Relaxed structures from a DFT study of a Si vacancy near the interface of Al2O3 on 4H-SiC(0001)

They can include metastable forms and reference structures, such as a clean host or a free molecule. Learned potentials proposed many of the starting structures, and made any amorphous part.

A periodic cell (Al50C75H4O81Si74, charge -3, net moment 1 μB), relaxed in r2SCAN:
284
Lattice="11.0974 0 0 -0.4268 11.0892 0 0.2194 0.2714 24.2736" pbc="T T T"
C 8.175 0.785 0.108
C 10.325 3.067 0.212
C 7.308 3.733 0.209
C 4.27 4.427 0.162
C 6.479 6.638 0.221
C 0.436 8.191 0.219
C 5.581 9.615 0.163
C 0.058 0.078 0.287
C 5.168 1.502 0.295
C 3.424 7.492 0.259
C 8.678 8.901 0.251
C 2.584 10.459 0.285
C 2.204 2.322 0.373
C 1.286 5.224 0.381
C 9.452 5.966 0.429
Si 6.477 0.255 0.82
Si 8.604 2.506 0.802
Si 5.596 3.253 0.848
Si 4.732 6.173 0.776
Si 6.883 8.386 0.793
Si 0.453 1.827 0.898
Si 7.722 5.431 0.92
Si 1.704 7.001 0.886
Si 3.923 9.186 0.901
Si 0.871 9.888 0.902
Si 8.999 10.675 0.854
Si 3.491 1.061 0.984
Si 2.631 4.04 1.011
Si 9.905 7.686 1.004
Si 10.698 4.726 1.065
C 6.462 0.289 2.71
C 8.604 2.506 2.701
C 5.587 3.257 2.724
C 4.73 6.211 2.703
C 6.899 8.424 2.693
C 9.024 10.661 2.734
C 3.469 1.055 2.807
C 0.489 1.794 2.78
C 2.61 4.017 2.847
C 7.724 5.455 2.794
C 1.745 6.96 2.779
C 9.873 7.699 2.848
C 3.891 9.184 2.752
C 0.914 9.917 2.781
C 10.708 4.732 2.886
Si 1.768 0.554 3.438
Si 9.857 1.295 3.397
Si 6.891 2.025 3.41
Si 3.916 2.77 3.438
Si 6.008 4.969 3.406
Si 3.043 5.749 3.425
Si 8.145 7.195 3.421
Si 5.178 7.942 3.361
Si 2.198 8.69 3.433
Si 10.291 9.44 3.432
Si 7.302 10.163 3.373
Si 0.904 3.502 3.469
Si 8.981 4.208 3.455
Si 0.054 6.469 3.473
Si 4.34 10.897 3.467
C 6.928 2.193 5.185
C 7.444 10.021 5.199
C 4.172 10.847 5.232
C 1.737 0.567 5.317
C 9.861 1.305 5.291
C 3.899 2.769 5.312
C 0.909 3.508 5.34
C 9.03 4.25 5.333
C 5.996 5.008 5.298
C 3.036 5.734 5.313
C 0.051 6.468 5.343
C 8.147 7.194 5.309
C 5.161 7.946 5.267
C 2.176 8.655 5.317
C 10.305 9.439 5.314
Si 3.513 1.008 5.907
Si 0.464 1.777 5.934
Si 8.524 2.502 5.907
Si 5.643 3.22 5.894
Si 2.629 3.993 5.933
Si 10.717 4.742 5.948
Si 7.719 5.465 5.922
Si 4.746 6.237 5.923
Si 1.756 6.958 5.947
Si 9.855 7.711 5.929
Si 6.85 8.45 5.929
Si 3.908 9.226 5.909
Si 0.921 9.917 5.928
Si 8.992 10.679 5.926
C 3.468 1.041 7.811
C 0.478 1.777 7.825
C 8.57 2.512 7.818
C 5.614 3.259 7.805
C 2.619 3.998 7.825
C 10.721 4.734 7.835
C 7.733 5.481 7.815
C 4.747 6.224 7.823
C 1.76 6.945 7.838
C 9.863 7.706 7.814
C 6.865 8.431 7.823
C 3.89 9.171 7.828
C 0.913 9.905 7.824
C 9.006 10.66 7.814
C 6.448 0.277 7.961
Si 8.09 0.774 8.422
Si 5.216 1.496 8.398
Si 2.203 2.263 8.433
Si 10.27 2.995 8.428
Si 7.309 3.758 8.44
Si 4.341 4.482 8.426
Si 9.437 5.983 8.441
Si 0.476 8.18 8.446
Si 8.566 8.939 8.437
Si 2.627 10.416 8.443
Si 10.717 11.131 8.428
Si 1.334 5.219 8.454
Si 6.46 6.71 8.457
Si 3.47 7.46 8.45
Si 5.603 9.706 8.452
C 5.16 1.569 10.318
C 10.274 2.992 10.323
C 4.328 4.49 10.337
C 9.458 5.999 10.325
C 8.569 8.937 10.332
C 10.729 11.117 10.323
C 8.145 0.788 10.371
C 2.194 2.282 10.362
C 7.324 3.79 10.378
C 1.332 5.206 10.369
C 6.469 6.694 10.362
C 3.453 7.44 10.364
C 0.485 8.167 10.356
C 5.579 9.63 10.419
C 2.615 10.426 10.373
Si 0.473 1.764 10.895
Si 8.56 2.497 10.893
Si 5.618 3.262 10.913
Si 2.628 4.002 10.935
Si 10.697 4.725 10.942
Si 4.761 6.215 10.945
Si 0.911 9.893 10.946
Si 8.997 10.662 10.91
Si 6.404 0.3 10.952
Si 3.493 1.076 10.956
Si 7.789 5.525 11.034
Si 1.754 6.919 10.961
Si 9.856 7.724 10.956
Si 6.865 8.418 11.018
Si 3.88 9.16 10.967
H 0.492 1.711 12.376
H 4.715 6.183 12.443
O 10.604 4.666 12.534
O 6.183 0.381 12.621
O 8.446 2.472 12.577
O 5.62 3.216 12.606
O 2.778 4.022 12.633
O 1.834 6.872 12.64
O 9.759 7.889 12.625
O 6.928 8.258 12.624
O 3.716 9.251 12.641
O 0.88 9.704 12.609
O 9.094 10.721 12.56
O 3.62 1.165 12.658
O 8.036 5.663 12.686
Al 4.033 2.922 13.537
Al 4.247 10.85 13.461
Al 9.329 4.119 13.622
Al 8.144 7.412 13.557
Al 2.036 8.511 13.647
Al 9.568 1.063 13.736
Al 6.901 2.348 13.725
Al 10.166 9.453 13.671
Al 2.554 5.443 13.901
O 10.316 2.639 14.145
O 10.467 11.137 14.436
O 7.967 1.029 14.608
O 5.13 1.965 14.645
O 7.725 3.76 14.612
O 8.719 8.902 14.628
O 2.718 10.164 14.621
O 3.934 4.412 14.729
O 2.887 7.1 14.73
O 0.485 8.791 14.777
O 2.014 1.676 14.919
Al 1.084 11.047 14.863
Al 0.699 2.815 15.048
O 1.271 4.564 14.959
O 9.758 5.237 15.041
O 5.152 10.473 15.142
O 7.625 6.822 15.247
Al 7.952 5.137 15.716
Al 6.683 11.191 15.777
Al 0.135 5.502 15.962
Al 3.82 9.626 16.063
Al 4.729 1.386 16.243
Al 8.146 8.388 16.219
Al 4.432 4.405 16.412
Al 2.836 7.173 16.482
O 10.948 2.412 16.638
O 0.966 6.904 16.616
Al 0.367 8.633 16.595
O 0.579 10.671 16.624
O 6.214 4.396 16.774
O 4.532 8.009 16.827
O 6.389 1.39 16.897
O 2.315 8.89 16.865
O 7.363 10.02 16.896
O 3.471 11.128 17.037
O 4.041 2.785 17.138
O 9.699 8.465 17.16
O 8.883 5.078 17.314
O 3.244 5.546 17.27
Al 0.225 0.951 17.538
O 0.338 4.723 17.631
Al 6.833 2.957 17.695
Al 10.028 3.587 17.75
O 7.28 7.452 17.72
Al 1.916 10.453 17.858
O 8.515 2.645 18.086
Al 5.617 7.782 18.218
O 1.833 1.115 18.362
Al 1.869 5.183 18.415
Al 8.633 6.485 18.36
O 9.642 11.251 18.522
Al 3.269 2.123 18.58
O 0.579 9.066 18.619
Al 7.121 10.316 18.681
O 5.536 9.492 18.883
Al 9.901 9.074 18.991
O 10.614 2.647 19.24
O 2.366 3.567 19.199
Al 9.139 1.477 19.397
O 6.145 3.467 19.362
O 9.821 7.233 19.421
O 2.675 10.031 19.368
O 7.369 0.815 19.538
O 4.597 1.195 19.471
O 5.348 6.47 19.529
O 8.18 9.292 19.602
O 1.685 6.447 19.683
Al 4.3 10.474 19.677
O 8.122 5.512 19.758
Al 1.778 8.426 19.837
Al 6.461 5.125 19.953
Al 0.998 2.851 20.116
Al 5.896 2.063 20.469
O 3.393 8.148 20.576
Al 9.429 6.282 20.929
O 10.202 9.729 20.898
O 1.509 1.374 21.023
Al 4.414 6.911 21.102
O 9.612 1.175 21.194
O 0.673 4.194 21.185
Al 1.504 5.818 21.439
Al 8.531 9.19 21.407
O 4.524 10.328 21.433
Al 11.146 0.27 21.487
O 1.362 9.068 21.524
O 4.405 2.559 21.597
O 3.415 5.467 21.586
O 11.017 6.847 21.731
O 8.28 7.399 21.704
O 7.2 2.346 21.778
O 6.449 5.152 21.781
O 5.741 7.891 21.851
O 7.283 10.367 21.949
O 9.25 4.692 22.004
Al 3.025 9.336 22.047
Al 2.959 1.444 22.14
Al 8.26 0.951 22.392
Al 7.657 3.959 22.534
Al 5.771 9.611 22.491
Al 3.92 4.067 22.629
Al 6.888 6.79 22.581
Al 0.016 8.498 22.573
Al 10.846 4.209 22.749
O 2.748 10.955 23.015
O 0.411 0.36 23.13
O 3.502 7.992 23.085
O 9.39 9.147 23.096
O 2.574 2.834 23.159
O 1.23 5.272 23.216
H 5.368 1.759 23.476
H 9.717 6.285 23.615

A periodic cell (Al50C75H4O81Si74, charge -2), relaxed in r2SCAN:
284
Lattice="11.0974 0 0 -0.4268 11.0892 0 0.2194 0.2714 24.2736" pbc="T T T"
C 8.178 0.782 0.11
C 10.33 3.063 0.214
C 7.313 3.729 0.208
C 4.277 4.421 0.167
C 6.483 6.633 0.215
C 0.44 8.188 0.215
C 8.681 8.898 0.248
C 5.584 9.612 0.165
C 0.063 0.074 0.281
C 5.172 1.5 0.3
C 3.429 7.492 0.267
C 2.589 10.457 0.286
C 2.212 2.318 0.378
C 1.292 5.22 0.38
C 9.458 5.963 0.426
Si 6.482 0.251 0.811
Si 8.608 2.502 0.795
Si 5.605 3.25 0.846
Si 4.739 6.169 0.771
Si 6.888 8.381 0.786
Si 9.006 10.671 0.847
Si 0.46 1.823 0.892
Si 7.727 5.43 0.911
Si 1.707 6.998 0.879
Si 3.927 9.186 0.902
Si 0.875 9.883 0.895
Si 3.496 1.054 0.988
Si 2.638 4.036 1.009
Si 9.91 7.684 0.997
Si 10.704 4.723 1.059
C 6.475 0.281 2.715
C 8.611 2.505 2.705
C 5.601 3.25 2.736
C 4.736 6.204 2.703
C 6.901 8.416 2.684
C 9.034 10.661 2.725
C 3.482 1.042 2.821
C 0.499 1.79 2.778
C 2.621 4.009 2.849
C 7.731 5.453 2.79
C 1.751 6.954 2.778
C 9.878 7.696 2.844
C 3.897 9.182 2.762
C 0.919 9.912 2.779
C 10.717 4.728 2.884
Si 1.771 0.546 3.431
Si 9.869 1.289 3.39
Si 6.905 2.009 3.391
Si 3.923 2.766 3.442
Si 8.992 4.212 3.444
Si 6.017 4.969 3.399
Si 3.049 5.744 3.422
Si 8.15 7.195 3.416
Si 5.187 7.934 3.356
Si 2.197 8.682 3.424
Si 10.294 9.437 3.427
Si 7.325 10.144 3.38
Si 0.912 3.498 3.466
Si 0.058 6.468 3.468
Si 4.364 10.886 3.452
C 6.943 2.188 5.205
C 7.434 10.031 5.176
C 1.757 0.554 5.316
C 9.877 1.298 5.286
C 3.906 2.763 5.322
C 0.915 3.504 5.339
C 9.027 4.246 5.325
C 6.01 4.991 5.295
C 3.041 5.729 5.313
C 0.054 6.466 5.34
C 8.15 7.186 5.305
C 5.169 7.931 5.264
C 2.18 8.66 5.312
C 10.313 9.436 5.309
C 4.184 10.835 5.261
Si 3.509 1.023 5.939
Si 0.475 1.775 5.936
Si 8.563 2.504 5.922
Si 5.631 3.224 5.924
Si 2.628 3.995 5.94
Si 10.723 4.739 5.948
Si 7.726 5.467 5.924
Si 4.75 6.226 5.925
Si 1.76 6.953 5.948
Si 9.856 7.711 5.925
Si 6.864 8.468 5.905
Si 3.908 9.186 5.928
Si 0.919 9.911 5.932
Si 8.975 10.665 5.902
C 3.454 1.048 7.826
C 0.472 1.779 7.824
C 8.568 2.522 7.819
C 5.605 3.27 7.818
C 2.613 4.002 7.83
C 10.716 4.737 7.833
C 7.729 5.487 7.813
C 4.742 6.226 7.822
C 1.754 6.948 7.836
C 9.856 7.711 7.809
C 6.858 8.445 7.808
C 3.878 9.169 7.831
C 0.905 9.908 7.822
C 8.99 10.665 7.798
C 6.41 0.307 7.965
Si 8.092 0.787 8.412
Si 5.182 1.527 8.429
Si 2.187 2.272 8.447
Si 10.27 3 8.434
Si 4.33 4.494 8.439
Si 9.432 5.989 8.441
Si 0.468 8.182 8.447
Si 8.559 8.944 8.43
Si 5.586 9.699 8.447
Si 10.705 11.133 8.425
Si 7.305 3.772 8.45
Si 1.327 5.224 8.459
Si 6.455 6.72 8.452
Si 3.461 7.456 8.457
Si 2.611 10.417 8.453
C 5.148 1.577 10.33
C 10.265 2.995 10.324
C 4.319 4.497 10.344
C 9.451 6.005 10.322
C 8.562 8.943 10.323
C 10.718 11.121 10.318
C 8.124 0.791 10.353
C 2.183 2.287 10.368
C 7.314 3.799 10.38
C 1.323 5.21 10.37
C 6.461 6.704 10.354
C 3.446 7.445 10.365
C 0.477 8.169 10.353
C 5.571 9.644 10.401
C 2.604 10.43 10.373
Si 0.461 1.765 10.901
Si 8.548 2.503 10.894
Si 5.61 3.274 10.928
Si 2.618 4.008 10.946
Si 10.687 4.731 10.944
Si 4.756 6.224 10.95
Si 0.899 9.894 10.948
Si 8.986 10.664 10.906
Si 6.392 0.306 10.964
Si 3.478 1.079 10.968
Si 7.781 5.537 11.034
Si 1.744 6.923 10.966
Si 9.848 7.73 10.956
Si 6.861 8.426 11.009
Si 3.87 9.166 10.967
H 0.481 1.708 12.38
H 4.718 6.194 12.446
O 10.592 4.673 12.533
O 6.174 0.372 12.621
O 8.435 2.464 12.572
O 5.61 3.219 12.613
O 2.77 4.026 12.637
O 1.825 6.877 12.64
O 9.748 7.899 12.62
O 6.916 8.274 12.614
O 3.721 9.255 12.634
O 0.873 9.705 12.605
O 9.079 10.733 12.552
O 3.613 1.165 12.662
O 8.02 5.681 12.68
Al 4.241 10.847 13.471
Al 4.02 2.92 13.553
Al 9.332 4.126 13.635
Al 8.128 7.425 13.557
Al 9.561 1.066 13.739
Al 6.898 2.359 13.738
Al 2.023 8.509 13.658
Al 10.162 9.455 13.675
Al 2.547 5.443 13.914
O 10.313 2.643 14.143
O 10.467 11.14 14.425
O 7.961 1.034 14.608
O 5.13 1.964 14.646
O 7.726 3.77 14.606
O 8.708 8.911 14.624
O 2.713 10.164 14.616
O 3.929 4.411 14.733
O 2.881 7.101 14.73
O 0.477 8.786 14.775
O 2.015 1.687 14.906
Al 1.084 11.059 14.864
O 1.263 4.568 14.961
O 9.754 5.245 15.043
Al 0.695 2.82 15.05
O 5.149 10.471 15.141
O 7.617 6.829 15.244
Al 7.944 5.144 15.721
Al 6.683 11.19 15.777
Al 0.129 5.507 15.968
Al 3.819 9.626 16.065
Al 4.732 1.387 16.248
Al 8.144 8.391 16.219
Al 4.433 4.407 16.416
Al 2.835 7.174 16.484
O 10.947 2.41 16.637
O 0.966 6.905 16.62
Al 0.367 8.633 16.595
O 0.579 10.677 16.619
O 6.219 4.397 16.77
O 4.53 8.01 16.826
O 6.392 1.389 16.897
O 2.312 8.892 16.858
O 7.363 10.021 16.897
O 3.469 11.13 17.034
O 4.044 2.787 17.139
O 9.699 8.466 17.157
O 8.882 5.077 17.314
O 3.245 5.547 17.27
Al 0.225 0.952 17.543
O 0.337 4.722 17.634
Al 6.838 2.957 17.693
O 7.284 7.452 17.718
Al 10.029 3.585 17.752
Al 1.914 10.453 17.857
O 8.518 2.641 18.087
Al 5.62 7.782 18.212
O 1.834 1.114 18.365
Al 1.87 5.181 18.414
Al 8.638 6.485 18.36
O 9.645 11.245 18.527
Al 3.271 2.123 18.579
O 0.581 9.07 18.618
Al 7.122 10.316 18.682
O 5.539 9.489 18.883
Al 9.901 9.076 18.988
O 10.618 2.642 19.24
O 2.37 3.567 19.198
Al 9.142 1.474 19.399
O 6.15 3.464 19.359
O 9.825 7.236 19.421
O 2.681 10.022 19.362
O 7.368 0.814 19.545
O 4.598 1.193 19.471
O 5.353 6.465 19.522
O 8.182 9.293 19.604
O 1.689 6.445 19.682
Al 4.303 10.473 19.674
O 8.129 5.511 19.76
Al 1.78 8.425 19.835
Al 6.468 5.12 19.948
Al 1.004 2.846 20.113
Al 5.907 2.056 20.462
O 3.39 8.141 20.585
Al 9.435 6.282 20.926
O 10.206 9.72 20.907
O 1.517 1.371 21.024
Al 4.421 6.902 21.084
O 9.617 1.169 21.196
O 0.679 4.188 21.186
Al 1.51 5.815 21.435
Al 8.531 9.187 21.406
O 4.524 10.326 21.431
Al 11.154 0.265 21.483
O 1.366 9.076 21.523
O 4.414 2.555 21.598
O 3.422 5.466 21.591
O 11.024 6.843 21.733
O 8.285 7.396 21.705
O 7.205 2.341 21.78
O 6.45 5.146 21.778
O 5.74 7.885 21.848
O 9.254 4.689 22.007
Al 3.029 9.332 22.045
O 7.282 10.362 21.953
Al 2.97 1.439 22.135
Al 8.263 0.946 22.387
Al 7.661 3.956 22.527
Al 5.769 9.605 22.487
Al 3.932 4.062 22.625
Al 6.889 6.785 22.573
Al 0.015 8.502 22.561
Al 10.85 4.205 22.744
O 2.76 10.953 23.022
O 0.422 0.355 23.127
O 3.513 8.007 23.099
O 9.391 9.146 23.098
O 2.592 2.822 23.168
O 1.237 5.262 23.217
H 5.364 1.761 23.481
H 9.725 6.283 23.613

A periodic cell (Al50C75H4O81Si74, charge -2), relaxed in r2SCAN:
284
Lattice="11.0974 0 0 -0.4268 11.0892 0 0.2194 0.2714 24.2736" pbc="T T T"
C 8.192 0.794 0.108
C 10.365 3.078 0.181
C 7.335 3.751 0.191
C 4.299 4.436 0.174
C 6.495 6.662 0.226
C 0.452 8.204 0.218
C 5.594 9.63 0.182
C 0.065 0.083 0.304
C 5.19 1.517 0.321
C 3.444 7.516 0.294
C 8.687 8.911 0.266
C 2.601 10.475 0.311
C 2.233 2.329 0.399
C 1.317 5.235 0.378
C 9.476 5.977 0.421
Si 6.501 0.271 0.822
Si 8.641 2.526 0.758
Si 4.752 6.187 0.779
Si 6.897 8.407 0.815
Si 0.474 1.836 0.892
Si 5.638 3.266 0.857
Si 7.743 5.451 0.902
Si 1.72 7.014 0.887
Si 3.94 9.212 0.933
Si 0.883 9.896 0.908
Si 9 10.68 0.874
Si 3.519 1.068 1.016
Si 2.663 4.048 1.02
Si 10.727 4.735 1.046
Si 9.922 7.697 1.002
C 8.676 2.544 2.626
C 6.494 0.308 2.716
C 5.647 3.272 2.749
C 4.746 6.22 2.704
C 6.907 8.45 2.734
C 0.51 1.794 2.783
C 7.743 5.478 2.777
C 1.764 6.968 2.786
C 9.886 7.709 2.848
C 3.909 9.218 2.804
C 0.92 9.924 2.79
C 9.008 10.666 2.77
C 3.511 1.05 2.861
C 2.651 4.01 2.864
C 10.744 4.743 2.872
Si 1.781 0.557 3.433
Si 9.864 1.312 3.398
Si 7.016 2.036 3.376
Si 9.01 4.232 3.409
Si 6.034 4.991 3.398
Si 3.061 5.752 3.427
Si 8.158 7.211 3.427
Si 5.188 7.939 3.378
Si 2.2 8.695 3.438
Si 10.29 9.45 3.432
Si 7.281 10.191 3.445
Si 3.982 2.781 3.466
Si 0.93 3.502 3.464
Si 0.067 6.479 3.467
Si 4.416 10.924 3.48
C 1.784 0.556 5.315
C 9.766 1.33 5.285
C 4.03 2.762 5.346
C 0.929 3.493 5.336
C 8.965 4.242 5.283
C 6.023 5.025 5.286
C 3.039 5.728 5.318
C 0.037 6.46 5.34
C 8.137 7.234 5.311
C 5.155 7.918 5.271
C 2.182 8.682 5.321
C 10.25 9.462 5.312
C 7.157 10.215 5.367
C 4.472 10.894 5.384
Si 8.218 2.57 5.831
Si 3.552 1.034 5.937
Si 0.429 1.776 5.925
Si 2.667 3.985 5.943
Si 10.69 4.709 5.931
Si 7.723 5.506 5.912
Si 4.743 6.219 5.931
Si 1.753 6.957 5.945
Si 9.84 7.717 5.926
Si 0.895 9.918 5.929
Si 8.915 10.702 5.916
Si 5.797 3.299 6.033
Si 6.809 8.483 5.957
Si 3.954 9.189 5.958
C 5.846 10.711 6.182
C 6.409 0.235 7.659
C 3.454 1.034 7.815
C 0.457 1.765 7.81
C 8.523 2.501 7.787
C 2.603 3.99 7.828
C 10.691 4.718 7.817
C 7.721 5.475 7.81
C 4.732 6.213 7.832
C 1.741 6.934 7.834
C 9.852 7.7 7.809
C 6.862 8.403 7.838
C 3.853 9.152 7.844
C 0.888 9.9 7.817
C 8.978 10.652 7.802
C 5.573 3.289 7.894
Si 8.081 0.776 8.369
Si 5.186 1.511 8.381
Si 2.174 2.262 8.432
Si 10.233 2.974 8.396
Si 1.305 5.205 8.445
Si 9.42 5.977 8.436
Si 0.459 8.17 8.444
Si 8.555 8.921 8.437
Si 5.576 9.648 8.401
Si 2.594 10.4 8.448
Si 10.692 11.125 8.418
Si 7.298 3.761 8.464
Si 4.3 4.493 8.469
Si 6.447 6.692 8.469
Si 3.446 7.437 8.462
C 8.078 0.759 10.3
C 5.17 1.521 10.276
C 10.245 2.972 10.299
C 9.44 5.991 10.318
C 0.467 8.155 10.349
C 8.554 8.923 10.322
C 10.702 11.107 10.309
C 2.178 2.268 10.354
C 7.311 3.788 10.389
C 4.299 4.481 10.368
C 1.307 5.191 10.36
C 6.448 6.679 10.369
C 3.434 7.424 10.368
C 5.562 9.628 10.375
C 2.589 10.413 10.361
Si 3.475 1.054 10.938
Si 0.448 1.752 10.883
Si 8.53 2.477 10.871
Si 5.605 3.247 10.904
Si 2.599 3.989 10.948
Si 10.671 4.708 10.926
Si 0.885 9.88 10.941
Si 8.967 10.646 10.884
Si 6.383 0.266 10.967
Si 7.775 5.522 11.042
Si 4.741 6.206 10.97
Si 1.73 6.905 10.962
Si 9.841 7.713 10.955
Si 6.85 8.409 11.002
Si 3.86 9.15 10.953
H 0.465 1.707 12.363
O 8.425 2.403 12.548
O 10.584 4.649 12.516
H 4.7 6.192 12.467
O 9.054 10.734 12.529
O 6.168 0.346 12.614
O 3.62 1.153 12.628
O 5.595 3.175 12.588
O 2.743 4.001 12.64
O 1.811 6.86 12.637
O 9.741 7.891 12.619
O 6.906 8.267 12.609
O 3.712 9.243 12.622
O 0.864 9.695 12.597
O 8.023 5.674 12.685
Al 4.003 2.899 13.542
Al 4.231 10.832 13.465
Al 9.33 4.133 13.633
Al 8.12 7.422 13.555
Al 2.016 8.5 13.649
Al 9.545 1.066 13.716
Al 6.892 2.341 13.724
Al 10.152 9.451 13.665
Al 2.54 5.432 13.909
O 10.296 2.64 14.138
O 10.456 11.138 14.403
O 7.951 1.026 14.603
O 5.118 1.945 14.633
O 7.72 3.763 14.581
O 8.7 8.91 14.618
O 2.711 10.163 14.603
O 3.926 4.399 14.721
O 2.876 7.095 14.722
O 0.472 8.791 14.768
O 2.007 1.683 14.876
Al 1.073 11.052 14.851
Al 0.686 2.814 15.037
O 1.255 4.562 14.958
O 9.75 5.243 15.038
O 5.149 10.459 15.135
O 7.614 6.823 15.241
Al 7.934 5.134 15.714
Al 6.679 11.181 15.774
Al 0.125 5.502 15.967
Al 3.814 9.624 16.058
Al 4.732 1.384 16.242
Al 8.145 8.388 16.217
Al 4.432 4.401 16.404
Al 2.831 7.171 16.477
O 10.953 2.408 16.634
O 0.961 6.904 16.612
Al 0.365 8.632 16.587
O 0.578 10.682 16.61
O 6.223 4.388 16.754
O 4.525 8.01 16.824
O 2.305 8.89 16.844
O 6.392 1.387 16.891
O 7.362 10.017 16.897
O 3.465 11.129 17.024
O 4.044 2.783 17.131
O 9.701 8.469 17.152
O 8.882 5.072 17.307
O 3.245 5.542 17.258
Al 0.229 0.952 17.546
O 0.338 4.723 17.634
Al 6.842 2.953 17.691
O 7.288 7.451 17.713
Al 10.033 3.582 17.752
Al 1.915 10.447 17.852
O 8.524 2.638 18.087
Al 5.625 7.786 18.203
O 1.838 1.105 18.372
Al 1.875 5.179 18.41
Al 8.643 6.483 18.354
O 9.648 11.242 18.526
Al 3.275 2.118 18.576
O 0.584 9.081 18.621
Al 7.126 10.316 18.683
O 5.543 9.488 18.886
Al 9.903 9.08 18.988
O 10.628 2.638 19.24
O 2.376 3.563 19.191
O 2.703 10.002 19.342
Al 9.148 1.472 19.402
O 6.155 3.47 19.354
O 9.832 7.238 19.412
O 7.371 0.815 19.542
O 4.602 1.195 19.472
O 5.359 6.472 19.514
O 8.185 9.295 19.606
O 1.704 6.452 19.671
Al 4.312 10.477 19.679
O 8.136 5.513 19.755
Al 1.784 8.437 19.843
Al 6.475 5.127 19.945
Al 1.014 2.848 20.116
Al 5.914 2.063 20.463
O 3.375 8.136 20.624
Al 9.448 6.292 20.922
O 10.204 9.718 20.919
O 1.526 1.379 21.045
Al 4.438 6.908 21.075
O 9.625 1.166 21.195
O 0.705 4.205 21.174
Al 1.536 5.831 21.428
Al 8.527 9.191 21.413
O 4.521 10.334 21.439
Al 11.162 0.265 21.496
O 1.368 9.122 21.526
O 4.43 2.563 21.601
O 3.446 5.472 21.588
O -0.053 6.864 21.724
O 8.292 7.399 21.702
O 7.221 2.351 21.774
O 6.462 5.159 21.775
O 5.747 7.892 21.847
O 9.277 4.702 21.994
O 7.277 10.367 21.957
Al 2.991 1.45 22.146
Al 3.029 9.347 22.068
Al 8.271 0.948 22.389
Al 7.68 3.97 22.514
Al 5.764 9.608 22.502
Al 3.952 4.075 22.634
Al 6.897 6.797 22.58
Al 0.016 8.526 22.561
Al 10.88 4.226 22.729
O 2.769 10.972 23.047
O 0.389 0.332 23.146
O 3.536 8.049 23.133
O 9.381 9.144 23.111
O 2.622 2.826 23.188
O 1.271 5.284 23.209
H 5.377 1.776 23.502
H 9.745 6.303 23.607
